First-principles data

Formula  Symmetry  Functional  Remark  Formation energy per atom [eV/atom]
Rh5GaP  P4/mmm  PBEsol  -  -0.43
rhombohedral Cd3Hg4Se2Te5  R3m  PBEsol+D3(BJ)  doubtful: it includes the strain energy of another functional's geometry  -0.10
TaRh  Cmmm  PET-MAD-S 1.6 (machine-learned potential)  -  -0.43
tetragonal SrAgAsS4  I-4  HSE06  -  -0.70